Within PBEsol+D3(BJ), T′-La2CuO4 (space group I4/mmm) (remark: doubtful) is found to have a D(E) averaged from about 0.2 eV below to about 0.2 eV above E_F of 0.167 states/eV per atom.
Within PBE, Fe2S3(0001) surface (space group R-3c) (film thickness 4.6 Å) (remark: doubtful) is found to have a D(E) averaged from about 0.2 eV below to about 0.2 eV above E_F of 1.214 states/eV per atom.